Computed values

formula	symmetry	system	functional	cleavage energy E$_{cl}$ [J/m2]
Mo3SSe4Te	Cm	sheet, 2 layers	PBE+D3(BJ)	0.58